monoclinic hafnia, defect pair of a Nb-for-Hf substitution and a Sn-for-Hf substitution, charge 0, spin 1/2, about C1 symmetry, nucleus: Nb with 7 O at 1.98 to 2.27 Å, part of the defect and with the most spin by r²SCAN on HSE06 geometries -> N↑ − N↓ in the atom's Voronoi cell 0.723 electrons
tetragonal rutile tin dioxide, S-for-O substitution, charge +1, spin 1/2, about C2v symmetry, nucleus: Sn with 5 O at 1.91 to 2.08 Å and 1 S at 2.36 Å, 2.36 Å from the atom with the most spin by DD-PBE0 on HSE06 geometries (remark: this charge is never the stable one) -> N↑ − N↓ in the atom's Voronoi cell -0.005 electrons